First-principles data

| Crystal | Symmetry | Theory | Energy of formation [eV/atom] | measured |
|---|---|---|---|---|
| AgZnMn4Se8 | F-43m | r²SCAN | -0.7 | - |
| FrRbO₂ | C2/c | r2SCAN+rVV10 | -1.1 | - |
| Ti₂MnFeIr₂Ga₂ | P4̄m2 | r²SCAN | -0.6 | - |
| Co₂Ti₃Sb(PO₄)₆ | P1 | r2SCAN+U | -2.5 | - |
| Sc2AgIn | Fm-3m | r²SCAN | -0.4 | - |
| MoNi₄Pd₂ | P1 | r²SCAN | 0.0 | - |
| C₇H₆Cl₂N₂O | P2₁/c | r2SCAN+rVV10 | -0.2 | - |
| KMnSb | P4/nmm | r2SCAN+rVV10 | -0.5 | - |
| Tc₂O₃F₂ | P1̄ | r²SCAN | -1.9 | - |
| ScNi₆Si₄ | P6̄m2 | r²SCAN | -0.7 | - |
| Zr₄V₂In₃C₃ | C2/c | r²SCAN | -0.7 | - |
| K₃SbS₄ | I4̄3m | r2SCAN+rVV10 | -1.1 | - |
| Zn₃MnO₄ | Pmn2₁ | r2SCAN+U | -1.8 | - |
| C₂₁H₁₆N₂O | Cc | r2SCAN+rVV10 | -0.1 | - |
| Sc2RhAl3 | P63/mmc | r²SCAN | -0.8 | - |
| MgRh₄ | I4/m | r²SCAN | -0.2 | - |
| BaSrCuO₃ | C2/m | r2SCAN+U | -2.3 | - |
| ZrCu2Zn | P63/mmc | r²SCAN | -0.2 | - |
| Cu₃B₇O₁₃Br | F4̄3c | r2SCAN+U | -2.2 | - |
| ZrNbAs | I4/mmm | r²SCAN | -1.0 | - |
| LiAgI₂Br₆ | P1̄ | r2SCAN+rVV10 | -0.4 | - |
| Ca₆PtAu | Amm2 | r²SCAN | -0.6 | - |
| Sr₂Ni₃Ge₅ | Ibam | r²SCAN | -0.5 | - |
| La₄SnSbTe₂ | P2/m | r2SCAN+rVV10 | -1.6 | - |
| Mg₂Ru₅AlP₂ | P4/mbm | r²SCAN | -0.5 | - |
| Pd₄PtCu₄ | I4/mmm | r²SCAN | -0.1 | - |
| RhPtGa₃ | Immm | r²SCAN | -0.6 | - |
| Mn₃C | Cmcm | r²SCAN | 0.1 | Mn3C (Pnma): formation enthalpy = -3.6 kcal/mol (298 K) |
| TiPt₃ | P6₃/mmc | r²SCAN | -0.9 | - |
| NH₄CaCl₃ | Pmc2₁ | r²SCAN | -1.4 | - |
| LaY2Au6 | Immm | r²SCAN | -0.8 | - |
| Rb₄HgBr₇ | C2/m | r2SCAN+rVV10 | -1.4 | - |